Calculated properties

compound, symmetry, system, theory, remark, result
gaseous Si(OMe)3(O2CH), -, name: (formato)trimethoxysilane, ωB97M-V//ωB97X-D3(BJ), not checked against measurements, vertical IE 10.68 eV; ionization energy (adiabatic) 9.66 eV
amorphous SiOₓ (x = 1.5) containing one interstitial La atom, -, "charge state q = +1, electron chemical potential at midgap, average over the cells' most stable sites", r2SCAN+rVV10 on r2SCAN geometries, not checked against measurements; the glass is a bond-switching model, E_sol vs. bulk La -0.87 eV; solution energy (atomic La reference) -5.09 eV
amorphous Al2SiO5, -, "reaction Si-O + H2O → Si-OH + H-O of one molecule with one Si-O bond, at one 1.6 Å bond picked as typical, with the attacked Si bonded to 4 O, and the leaving O to 2 Si at an angle of 137° to the bond", PBE0-D3(BJ) on r2SCAN+rVV10 geometries, a learned potential made the glass; the attacked bond doesn't fully break, calculated HOMO–LUMO gap of the product cell at Γ 6.42 eV
aqueous-phase cathodic half-reaction [VOCl(H2O)4]⁺ + H⁺ + e⁻ → [VCl(OH)(H2O)4]⁺, -, -, ωB97M-V/SMD//B3LYP-D4 with no outer waters, this method missed its lab check; the method's mean absolute error on like measurements is 0.49 V, E°_red (vs. SHE) 0.58 V
polar orthorhombic (Pca21) Hf0.5Zr0.5O2 with Mo on 12.5% of the cation sites and compensating vacancies on 6.25% of the cation sites, -, "stress-free, one quasi-random Zr14Hf12Mo4O64 cell, lowest unconstrained path found for polarization reversal in 32 formula units", HSE06 on r2SCAN+rVV10 geometries, not checked against measurements, barrier height for polarization switching 36.2 meV per formula unit
N on O's site in amorphous In-Ga-Zn oxide (In:Ga:Zn = 1:4:1), -, "at an O site originally bonded to Ga at 1.87 Å, Ga at 2.10 Å, In at 2.18 Å", DD-PBE0, "a learned potential made the glass; not checked against measurements, and a related check on crystals missed; one site in one model", (+/-) level's depth below the conduction band minimum 1.39 eV; (+/-) level relative to the valence band maximum 2.62 eV
α-cristobalite SiO2(101) slab with single (Q3) silanols at a coverage of 4.9 nm⁻², -, "Sn atom (in C4H12N2Sn; bonded to 2 N, and to O of the surface) of the adsorbed product of the step O-Sn(NMe2)3* + H → O-Sn(NMe2)2* + HNMe2 (earlier: Sn(NMe2)4 binds at O-H and loses NMe2 as HNMe2), adsorbed at an areal density of 0.61/nm²", r2SCAN ΔSCF on r2SCAN+rVV10 geometries, "its lab check passed, but had no case like this; its calibration, in a metal, may not carry over; the product may have lower forms", BE(Sn 3d5/2) relative to E_vac of the surface prior to adsorption (single-line experimental calibration) 491.92 eV
the aqueous cleavage of the Si-N bond of Si(NH2)2F-NHSiH3 (a cluster model of silicon nitride) by water (helped by HF), -, "3 further explicit waters, etchant at 1 mol/L, associative path", ωB97M-V/C-PCM//B3LYP-D4, this method missed its lab check, "relative Gibbs energy of the pre-reactive complex (25 °C, separated reactants as zero) 22.7 kJ/mol; Gibbs free energy change at 25 °C from the separated reactants to transition state 1 (Si-O bond-forming step) 37.4 kJ/mol; Gibbs free energy of the first intermediate (adduct) relative to the separated reactants at 25 °C 5.4 kJ/mol; G_rel of the 2nd TS (3 H transfers, T = 25 °C, zero at isolated reactants) 42.0 kJ/mol; free energy of intermediate 2 (an adduct) with respect to the isolated reactants at 25 °C -18.3 kJ/mol; Gibbs energy ΔG of transition state 3 (involving 2 hydrogen transfers) at 25 °C referenced to the reactants at infinite separation -0.1 kJ/mol"
[Zn(NH3)5]²⁺(aq) + NH3(aq) ⇌ [Zn(NH3)6]²⁺(aq), -, -, r2SCAN-D4/SMD//B3LYP-D4 with 12 explicit outer waters, the same calculation in ωB97M-V/SMD missed its lab check; the method's mean absolute error on like measurements is 1.9 log units, log₁₀ K_bind (25 °C) -2.0
"rhodium thermal ALD on Rh(111), precursor Rh(CH2CHCH2)(CO)2, second reactant O2, third reactant NH3", -, "doses: 10 Pa for 2 s then 100 Pa for 10 s then 100 Pa for 10 s, with 5 s purges", a mean-field microkinetic model on optB88-vdW//rev-vdW-DF2 (worse than guessing on published processes), "this model missed its lab check; depends on steps whose barriers are unknown; the model has no sink for the precursor's carbon, so any that stays limits growth; self-limited growth", net Rh deposition per ALD cycle at 200 °C 4.2 atoms/nm²
ordered Hf0.5Zr0.5O2, Pc, "C_O–C_O, polar orthorhombic phase, Hf and Zr in alternate (001) planes, charge +2, at a 3-fold site of O, C1 symmetry, atom: the other of the defect's two C, with 1 C, 2 Hf and 1 Zr as neighbours", r2SCAN, -, "largest wavenumber from the one-atom partial Hessian (rest of the lattice frozen) 1357 cm-1; Einstein-oscillator wavenumber ν̃_E for one atom vibrating along its second-stiffest axis in an otherwise rigid lattice 527 cm-1; ν̃_E (softest axis, all other atoms fixed) 309 cm-1"
Si(111) covered by 1 ML F (one per top Si atom), -, "etch step ClF(g) → Cl (on the site's own Si) + F (on the site's own Si), with the surface's Si-Si (the named bond) and Si-F parted (the first reaction of ClF near the Si-Si back bond of (*Si)3SiF), 1.15 nm^2 surface supercell", rev-vdW-DF2//r2SCAN+rVV10, r2SCAN+rVV10 missed its lab check on barriers; another bond may react more easily, E(TS) − E(adsorbed state) 0.36 eV; ΔETS (relative to the separated reactants) 0.25 eV; energy barrier for the back reaction 3.87 eV; largest cumulative energy rise between any state and a later one on the reaction pathway 0.36 eV
"native oxide of molybdenum, modeled as amorphous MoO3 with 4.1 OH per nm²", -, "tricarbonyl(trimethylenemethane)ruthenium adsorbed on a full inhibitor layer of (dimethylamino)trimethylsilane (bound by SiMe3(NMe2) + H* → SiC3H9* + C2H7N; 2.7 per nm²), less one molecule per cell,, simulation cell cross-section 1.46 nm²", optB88-vdW//r2SCAN+rVV10, not checked against measurements; a structure isn't fully relaxed; one patch of a glass that a learned potential made, energy change on adsorption of the intact molecule (negative if bound) -1.13 eV
OZn, -, "In_Zn–V_Zn, charge +1, spin 1, about Cs symmetry, nucleus: In with 4 O at 1.99 to 2.14 Å, part of the defect, 4.57 Å from the atom with the most spin", PBEsol on HSE06 geometries, the isotropic part lacks core polarization, indium-115 isotropic HFC constant -9.81 MHz; b(¹¹⁵In) (A∥ = a + 2b) 0.39 MHz
Ti-alloyed polar Pca2₁ ZrO2 with Ti on 12.5% of cation sites, -, "(001) thin film under 0% epitaxial strain, equal biaxial, one Zr28Ti4O64 SQS supercell, single-domain, Cartesian 1 along the longest lattice vector of the polar cell, 3 along +P with fluorite as the zero of polarization", PBEsol, not checked against measurements, stiffness coefficient C11 258 GPa; stiffness coefficient C22 345 GPa; stiffness coefficient C33 339 GPa; stiffness coefficient C23 99 GPa; stiffness coefficient C13 56 GPa; stiffness coefficient C12 87 GPa
Ir, Fm-3m, "free-standing 1.73 nm thick (100) film, 9 atomic layers, 300 K, current along [011]", RPBE on rescaled r2SCAN geometries, not checked against measurements, ballistic conductance per unit width at E − EF = -0.2 eV 35.9 G₀/nm; ballistic conductance per unit width at E − EF = -0.1 eV 34.2 G₀/nm; ballistic conductance per unit width at E − EF = +0.1 eV 38.2 G₀/nm; ballistic conductance per unit width at E − EF = +0.2 eV 39.0 G₀/nm